Simulation summary

With LDA, we obtain for Au substituting for In in corundum-type In2O3 (R-3c) (6.25% Au) (remark: doubtful) a calculated largest energy gap near the Fermi level of 1.063 eV. When undoped In2O3 (corundum (α), R-3c) is measured, the optical gap is 3.7 eV.

Calculations on a neutral zinc-on-phosphorus antisite (Zn(P)) in SrCaZnPAs (Cmc2₁, no. 36) (30-site supercell) with AM05 (remark: doubtful: a missing or small moment may come from starting with too little spin, or none) yield a net spin magnetization integrated over the cell of 0.000 μB and a max. atomic spin moment ms of 0.000 μB.

With HSE06, we obtain for a (110)-oriented slab of MgInSnBi (ca. 7 Å thick, in the ordered crystal's own setting) (remark: doubtful: this k-mesh is coarse for a metal) a work function Φ of 4.06 eV.

Calculations on Ti5TaN6 (C2/m) with PBEsol yield a lowest q = 0 optical phonon frequency ν_opt (minus sign if imaginary) of 146.0 1/cm.

With AM05, we obtain for the BaMg₂Bi₂ (101) surface (I4/mmm, no. 139) (4.4 Å thin film) a calculated bandgap energy of 1.01 eV.

Calculations on zirconium on the aluminum site (Zr(Al)) in WAl₁₂ (Im3̄, no. 204) (sublattice concentration 1/24) with BEEF-vdW yield a mean density of states in a window of roughly ±0.4 eV centred on EF of 0.391 states/eV per atom.

Calculations on Cd substituting for Mg in MgYAu2 (Fm-3m) (1 in 8) with MACE-MPA-0 (machine-learned potential) yield a substitution energy E_sub of 0.34 eV.

Calculations on Sc5Ag4Tl (P4/mmm) with r2SCAN yield an atomic volume of 20.6 A^3/atom.

Calculations on a neutral Mg interstitial in RbMg4Bi3 (P4/mmm) (32-atom cell) with PBEsol yield a calculated occupied-unoccupied gap of 0.000 eV.

Calculations on K₄Au₄Se₇S (Imm2, no. 44) with HSE06 yield a mixing energy relative to KAuSe₂ and KAuS₂ in the P4/mbm structure of 2.220 meV/atom.

Calculations on the FeCoGa (100) surface (I4mm, no. 107) (5.7 Å thin film) with PBEsol yield a ⟨dNN⟩ of 2.325 angstrom, a distance between the top and bottom atomic planes of the slab of 4.506 angstrom and a minimum atomic pair distance r_min of 2.302 angstrom.

Calculations on Fr3CuAg2Sb2 (C2/m) with N12 (remark: doubtful) yield an electron effective mass of 0.19 m_e.

Calculations on the MnNi₅ (101̄0) surface (P6̄2m, no. 189) (14.8 Å thin film) with HSE06 yield a magnetic moment per atom of 1.34 μ_B/atom.

With r2SCAN, we obtain for the IrRh₂CoAl₄ (101̄0) surface (R3̄m, no. 166) (6.0 Å thin film) a ⟨dNN⟩ of 2.469 angstrom, a distance between the top and bottom atomic planes of the slab of 4.848 angstrom and a minimum atomic pair distance r_min of 2.392 angstrom.

With MACE-MPA-0 (machine-learned potential), we obtain for CaGeSeO₆ (P312, no. 149) a G_Hill of 57.57 GPa, a Hill-averaged Young's modulus of 147.9 GPa, an elastic constant C11 of 273.1 GPa, an elastic constant C12 of 112.5 GPa, an elastic constant C13 of 53.44 GPa and an elastic constant C33 of 133.4 GPa.

With HSE06, we obtain for the K₂PdF₄ (110) surface (C2/m, no. 12) (15.0 Å thin film) a calculated Eg^dir of 4.237 eV.